When (HO)2(H3C)Si–OSiH3 is calculated with OrbMol (a learned potential, on PBE0 structures), the silicon–oxygen bond dissociation energy (BDE) is 6.060 eV and the energy of reaction with the CF radical is -1.655 eV. When H3Si–OSi(OH)3 is calculated with MP2 (PySCF, basis: jun-cc-pV(Q+d)Z), the silicon–oxygen bond dissociation energy (BDE) is 6.080 eV and the ΔEr (reaction with F atom) is -0.726 eV. When H2(HO)Si–OH is calculated with OrbMol (a learned potential, on PBE0 structures), the silicon–oxygen bond dissociation energy (BDE) is 5.602 eV and the ΔEr (reaction with F atom) is -0.995 eV. When H2FSi–OH is calculated with CCSD(T) at the basis limit, the silicon–oxygen bond dissociation energy (BDE) is 5.777 eV, the ΔEr (reaction with F atom) is -1.173 eV and the energy of reaction with the CF radical is -2.199 eV. When H2(H3C)Si–OSiF3 is calculated with CCSD(T) (PySCF, jul-cc-pV(D+d)Z), the silicon–oxygen bond dissociation energy (BDE) is 5.607 eV and the ΔEr (reaction with F atom) is -0.574 eV. When (HO)3Si–OCH3 is calculated with CCSD(T) at the basis limit, the silicon–oxygen bond dissociation energy (BDE) is 5.488 eV, the ΔEr (reaction with F atom) is -1.703 eV and the energy of reaction with the CF radical is -3.343 eV. When H2(H3SiO)Si–OH is calculated with CCSD(T) at the basis limit, the silicon–oxygen bond dissociation energy (BDE) is 5.720 eV and the energy of reaction with the CF radical is -2.237 eV. We ran OrbMol (a learned potential, on PBE0 structures) on H2FSi-OSiH3 and found that its silicon–oxygen bond dissociation energy (BDE) is 5.857 eV and its ΔEr (reaction with F atom) is -0.750 eV. When H3Si–OSiF3 is calculated with OrbMol (a learned potential, on PBE0 structures), the silicon–oxygen bond dissociation energy (BDE) is 5.853 eV, the ΔEr (reaction with F atom) is -0.381 eV and the energy of reaction with the CF radical is -0.907 eV. When H2(H3C)Si–OSi(OH)3 is calculated with MP2 (PySCF), the silicon–oxygen bond dissociation energy (BDE) is 6.146 eV and the ΔEr (reaction with F atom) is -0.667 eV.